V5Ru2Rh (I4/mmm); r²SCAN; Fermi-level density of states 0.97 per eV per atom
Y₃NiAl₃Ge₂ (P-62m, no. 189); r²SCAN; Fermi-level density of states 0.46 per eV per atom
Ba4InBi8 (Pmm2); r²SCAN+rVV10; Fermi-level density of states 0.36 per eV per atom
SrAu2Zn2In (P-3m1); r²SCAN; Fermi-level density of states 0.34 per eV per atom
NiVTe2 (Pmna); r²SCAN+rVV10; Fermi-level density of states 0.20 per eV per atom
ZrPd₃ (Pm-3m, no. 221); r²SCAN; Fermi-level density of states 0.25 per eV per atom
IrNb₃S₆ (P6₃22, no. 182); r²SCAN; Fermi-level density of states 0.24 per eV per atom
K₃Sr(BO₃)₂ (P-3m1, no. 164); r²SCAN; Fermi-level density of states 0.41 per eV per atom